Within HSE06-D3//r2SCAN+rVV10, BMe3 adsorbed on bare anatase TiO2(101) (coverage 0.86 per nm², intact) (remark: not checked against measurements) is found to have an adsorption energy (negative if bound) of -0.68 eV. Within rev-vdW-DF2, SiH2SiH2 on Si-terminated NbSi2(10-12) (remark: an adsorbate has partly split) is found to have a net Bader charge on the adsorbate of -0.36 e, a work function change on adsorption (one adsorbate per 1.53 nm²) of -0.17 eV and a highest harmonic wavenumber of the adsorbate of 2114 cm-1. An O atom (bonded to 1 In, 1 Ga and 1 Zn at 1.82 to 2.11 Å) in amorphous InGaZnO4 (defect-free, quenched sample 7) was studied in r2SCAN meta-GGA (remark: such values missed their lab check; a learned potential made the glass), where its quadrupole coupling C_Q of ¹⁷O equals 3.44 MHz and its field-gradient asymmetry η equals 0.70. Within scalar-relativistic ωB97M-V, the isolated neutral I–Ta diatomic system (state: lowest found, energy reference: free atoms) (remark: not checked against measurements) is found to have an interaction energy (0.9 Å apart) of 472.7 eV and an interaction energy (1 Å apart) of 304.1 eV. Within GGA-PBEsol, the band of the Si-O stretch of OH bonded to Si (mixed with the motion of the slab's own bonds; the lower in wavenumber of 2 such; one mode per cell) at the reacting site after the step O-H* + SiMe2(NMe2)2 → O-SiMe2(NMe2)* + HNMe2 on α-cristobalite SiO2(101) with 4.9 single silanols per nm² (1.6 nm² cell) (remark: the product may have lower forms) is found to have a mean length of the stretching bonds of 1.642 Å. Within RPBE, CH2 on Ru(0001) with every fcc hollow filled by H (molecular adsorption, coverage 0.99 nm⁻²) (remark: not checked against measurements; a bond of the surface opens) is found to have an adsorption energy (negative if bound) of -3.48 eV. Within r2SCAN+rVV10, an individual Mo adatom on Co(0001) at +1.5% (tensile) in-plane biaxial strain (remark: not checked against measurements; functionals disagree on its spin) is found to have a hopping diffusion barrier in the easiest direction of 0.259 eV. Within r2SCAN+rVV10, one W atom on free-standing monolayer 1H-WSe2 with a vacancy of one W and three of its Se neighbours (cut from the upper face) (remark: this method missed its lab check) is found to have a binding energy (at its deepest site, against the free atom, positive if bound) of 8.65 eV, an energy relative to the free atom (at the transition state for passing through) of -7.23 eV, an energy relative to bulk W (at its deepest site) of -0.29 eV, an energy relative to bulk W (at the transition state for passing through) of 1.12 eV, an energy relative to an adatom on the pristine sheet (at its deepest site) of -7.47 eV and an energy relative to an adatom on the pristine sheet (at the transition state for passing through) of -6.05 eV. Within r2SCAN meta-GGA, an O vacancy (charge +1; the missing O was bonded to 2 In and 1 Ga; nearest metals Ga at 1.7 Å, In at 1.9 Å, In at 2.7 Å, Ga at 3.1 Å and Ga at 3.2 Å) in amorphous In-Ga-O with In:Ga = 1:1 (remark: not checked against measurements; a learned potential made the glass; this form is never the stable one in HSE06) is found to have a standard deviation of the whole ESR pattern from In, Ga and H hyperfine splittings of 145.0 mT, a standard deviation of the whole ESR pattern from In, Ga and H hyperfine splittings (without the nucleus that adds most) of 54.4 mT and a participation ratio of the spin (as a share of a cell of about 180 atoms) of 0.043. anatase TiO2:Y,F (1 Y replacing Ti, 1 F replacing O, 16-formula-unit cell) (most stable configuration found, fully relaxed, Pm symmetry, ideal anatase axes, a ≤ b) was studied in r2SCAN+rVV10 (remark: not checked against measurements), where its lattice constant a equals 3.779 Å, its lattice constant b equals 3.802 Å, its lattice constant c equals 9.767 Å, its volume per formula unit equals 35.08 Å³ and its largest deviation of a cell angle from 90° equals 0.1 degrees. Within r2SCAN+rVV10, the reaction Ga(C2H5)3(g) → Ga(C2H5)2* + C2H5* (dissociative adsorption; Ga(C2H5)2 goes to the P atom and C2H5 to the In atom) at two top atoms that surface each other across a trough (bare In and bare P) on clean InP(110) (1.47 nm² cell) is found to have a Ga-P distance at the transition state (a bond that the reaction forms) of 2.46 Å, a C-In distance at the transition state (a bond that the reaction forms) of 2.41 Å, a Ga-C distance at the transition state (a bond that the reaction breaks) of 2.21 Å and a lower bound on the transition state's imaginary frequency of 240 cm-1. An In atom (with a share of the trapped electrons; neighbours O at 2.14, 2.16, 2.23 and 2.24 Å; nearest metal In at 2.90 Å; 1.81 Å from the defect) at an O vacancy (charge 0; the missing O was bonded to 2 In and 1 Ga; nearest metals In at 1.5 Å, In at 1.8 Å, Ga at 1.9 Å, Ga at 3.5 Å and In at 3.6 Å) in amorphous In-Ga-O with In:Ga = 2:1 was studied in HSE06 ΔSCF on r2SCAN geometries (remark: not checked against measurements; a learned potential made the glass), where its core-level In 3d binding-energy shift (relative to its element's mean in the defect-free film) equals -0.41 eV. Br-atom loss on electron ionization of gaseous AsOBr (products: AsO⁺ + Br + 2 e⁻) was studied in ωB97M-V//ωB97X-D3(BJ) (remark: not checked against measurements), where its thermochemical threshold energy at 0 K equals 11.09 eV. Within harmonic transition-state theory on RPBE//rev-vdW-DF2, the reaction Ni(acac)2* → Ni(acac)* + acac* on Al/Ni-terminated NiAl(110) precovered with 12.2 Al per nm² (1.64 nm² cell, acac: acetylacetonate) (remark: an adsorbed state may be short-lived; the barrier may be far too high, as the path may not begin at the reactant's lowest pose; the saddle has no imaginary mode on a rigid slab; the saddle is mainly another motion than the bond's breaking; may be too fast, as any rise to the separated fragments isn't counted) is found to have a log10 of the forward rate constant in s⁻¹ (200 °C) of 13.0, a log10 of the forward rate constant in s⁻¹ (300 °C) of 13.1 and a log10 of the forward rate constant in s⁻¹ (400 °C) of 13.1. An O atom (bonded to 2 In and 2 Zn; 3.86 Å from the defect) at an O vacancy (charge 0; the missing O was bonded to 2 In and 1 Ga; nearest metals In at 2.0 Å, In at 2.4 Å, Ga at 2.6 Å, Zn at 3.1 Å and In at 3.8 Å) in amorphous In-Ga-Zn oxide (In:Ga:Zn = 1:1:2) was studied in HSE06 on r2SCAN geometries (remark: such values missed their lab check; a learned potential made the glass), where its quadrupole coupling C_Q of ¹⁷O equals 3.34 MHz. Within rev-vdW-DF2 on r2SCAN+rVV10 geometries, the reaction Si-H + H2O → Si-OH + H2 of one molecule with one Si-H bond in amorphous Si40C44H60 (SiC:H, [H] = 42 at.%) (one 1.48 Å bond sampled as typical, leaving H initially bonded to 1 Si, attacked Si lying 1.48 Å from its H neighbour and 1.87, 1.89 and 1.90 Å from its three C neighbours) (remark: barely checked against measurements; the glass is a bond-switching model; other bonds change too; probably about 0.2 eV too low, to judge by coupled cluster on molecules) is found to have a transition-state energy (relative to the free gas and the empty glass) of 2.28 eV and an activation barrier (from the molecule's lowest state beside the bond) of 2.54 eV. Within rev-vdW-DF2, an ordered monolayer of the thiol C6HF5S (R-SH → RS* + ½ H2, R = pentafluorophenyl) on bare Cu(111) (2.6 molecules per nm², 1 per cell) (remark: not checked against measurements) is found to have a work function of the uncoated surface of 5.08 eV. The reaction O-H* + O-Hf(NEtMe)3* → (O)2Hf(NEtMe)2* + HNEtMe (later ligand exchange; following O-H* + Hf(NEtMe)4 → O-Hf(NEtMe)3* + HNEtMe; the grafted Hf is bonded to two O of the surface) on hydroxylated (-111) surface of monoclinic HfO2, bearing 2.3 terminal and 2.3 bridging OH groups per square nanometre (cell cross-section 1.31 nm² parallel to the surface) was studied in r2SCAN+rVV10, where its zero-point correction to the activation barrier equals -0.14 eV and its zero-point correction to the reaction energy (to the separated products) equals 0.00 eV. Pt3Sb (I4/mmm) (geometry optimized at the r²SCAN level) was studied in HSE06 hybrid DFT, where its product ρλ of resistivity and mean free path (constant mean free path, along a) equals 39.4 ×10⁻¹⁶ Ω m², its product ρλ of resistivity and mean free path (constant mean free path, along c) equals 176 ×10⁻¹⁶ Ω m² and its product ρλ of resistivity and mean free path (constant mean free path, from the conductivity's mean over directions) equals 53.1 ×10⁻¹⁶ Ω m². gas-phase abstraction from MoO2F2 by atomic hydrogen to form MoO2F and HF was studied in ωB97M-V//ωB97X-D3(BJ), where its Eckart tunneling factor at the highest transition state (100 °C) equals 1.4, its Eckart tunneling factor at the highest transition state (200 °C) equals 1.2, its Eckart tunneling factor at the highest transition state (300 °C) equals 1.2 and its Eckart tunneling factor at the highest transition state (400 °C) equals 1.1. the coincidence interface of Al3Sc(111) with two sheets of graphene (matched at 3:16 surface cells, rotated by 30°, graphene strained by 1.8% and 1.8%) was studied in r2SCAN meta-GGA (remark: not checked against measurements; an idealized interface), where its work of cleaving inside the Al3Sc, leaving its interfacial layer attached equals 2.38 J/m². Within GGA-PBEsol, Al/Ta co-doped tetragonal HfO2 (P42/nmc) with 6.25% Al and 6.25% Ta on the cation sites (coherent with the (001) plane of the polar phase at -2% biaxial strain, in its own most stable orientation, one SQS supercell (Hf28Al2Ta2O64)) (remark: not checked against measurements; the tetragonal cell is distorted, and is tetragonal only on average) is found to have a mean optical permittivity of 5.05. Within B3LYP-D4/C-PCM, the transition state in the aqueous cleavage of the Hf-O bond of Hf(OH)3-OAl(OH)2(H2O) (a cluster model of doped or mixed HfO2) by acid hydrolysis with H3O⁺ (3 further explicit waters, etchant at 1 mol/L, hydrolysis; at this point: Hf-O breaks) is found to have a Hf-O distance (bond to the leaving group) of 2.951 Å and a magnitude of the imaginary frequency of 112 cm-1. The As_N defect in β-Si3N4 (P6_3/m) (charge -3, spin 1/2, on the N site with 3 Si at a mean 1.74 Å, about C1 symmetry, nucleus: Si with 3 N at 1.80 to 1.98 Å and 1 As at 2.28 Å, 2.28 Å from the atom with the most spin) was studied in r2SCAN on HSE06 geometries (remark: this charge is never the stable one), where its net spin on the atom (in its Voronoi cell) equals 0.110 electrons. an isolated pair of neutral Ni and Xe atoms (lowest electronic state found, the interaction energy over the bare nuclei's repulsion) was studied in scalar-relativistic r2SCAN (remark: not checked against measurements), where its screening function (0.3 Å apart) equals 0.127, its screening function (0.35 Å apart) equals 0.0995, its screening function (0.4 Å apart) equals 0.0799, its screening function (0.45 Å apart) equals 0.0639, its screening function (0.5 Å apart) equals 0.0506 and its screening function (0.6 Å apart) equals 0.0330. CH2CH on the (110) surface of molybdenum precovered with 8.0 oxygen atoms per nm² (1.12 nm² of surface per periodic cell) was studied in rev-vdW-DF2 (remark: the layer rearranges into a higher form than its reference, and a lower one may exist), where its shortest bond from adsorbate C to surface Mo equals 2.13 Å, its longest C-H bond length within the adsorbate equals 1.12 Å and its C-C bond length within the adsorbate equals 1.47 Å. Within LAK ΔSCF on r2SCAN geometries, the metal atom (of those within 4 Å) whose 1s level changes most at interstitial H (charge +1) in In-Ga-Zn oxide (amorphous, 4:2:3 metal atomic ratio) (remark: not checked against measurements; a learned potential made the glass; some sites include a lasting rearrangement of the glass) is found to have a scatter (1σ) of the core-level Zn 2p binding-energy shift (over 11 sites where that is Zn) of 0.22 eV. Cu_2 cluster on the clean distorted cubic TaN(100) surface (minimum-energy configuration found, non-reacted with the surface) was studied in GGA-PBEsol (remark: the same calculation in r2SCAN+rVV10 missed its lab check; a soft, vacancy-free slab, unlike the real crystal), where its binding energy per atom against isolated adatoms (positive if bound) equals 0.48 eV, its energy to detach one atom as an isolated adatom equals 0.96 eV, its energy per atom relative to the bulk metal equals 1.21 eV and its binding energy per atom against free atoms (positive if bound) equals 2.87 eV. Within DD-PBE0 on HSE06 geometries, N on C's site next to a vacancy of C in 4H-SiC (P63mc) (4H polytype, charge 0, spin 1/2, on the hexagonal site of C and the quasi-cubic site of C, about Cs symmetry, nucleus: Si with 4 C at 1.88 to 1.91 Å, 3.11 Å from the atom with the most spin, mean of 2 alike) (remark: the isotropic part lacks core polarization) is found to have an isotropic ²⁹Si hyperfine coupling a of -10.3 MHz and an axial ²⁹Si hyperfine coupling b (A∥ = a + 2b) of -0.93 MHz. A full inhibitor layer of trimethoxy(propyl)silane (bound by Si(nPr)(OMe)3 → SiC5H13O2* + CH2O* + ½ H2) on bare tungsten(110) (in-plane cell area 1.48 nm², areal density of 2.0 molecules/nm²) was studied in RPBE//r2SCAN+rVV10 (remark: r2SCAN+rVV10 missed its lab check on layers' densities and losses; its electronic state is in doubt), where its mean reaction energy per molecule equals 0.61 eV and its reaction energy of putting back the most weakly held molecule equals 1.42 eV. Interstitial Cu at the coherent twin boundary on (111) in GaAs (F-43m) (a rotation twin, charge +1) was studied in HSE06 on r2SCAN geometries (VASP) (remark: not checked against measurements; uncertain by about 0.005 eV from the potential step across the fault), where its segregation energy (on the lowest site in the fault, negative if bound, from the side of the polar fault on which the guest's energy is lower) equals 0.039 eV. I_Se in free-standing monolayer 1T-PtSe2 was studied in dielectric-dependent range-separated hybrid r2SCAN (remark: such values missed their lab check), where its transition level above valence band (+1/0) equals 1.24 eV, its transition level below conduction band (+1/0) equals 1.23 eV, its transition level relative to the vacuum level (+1/0) equals -5.20 eV, its transition level above valence band (0/-1) equals 2.12 eV, its transition level below conduction band (0/-1) equals 0.35 eV and its transition level relative to the vacuum level (0/-1) equals -4.32 eV.